First-principles data

[PBEsol] Si: the Si(001) surface with 1 Al and 2 O added, structure e0841a: energy relative to the initial configuration = -1.84 eV
[r²SCAN] tetragonal LiAl₂PN₄ (I-42m): V/N = 9.8 Å³ per atom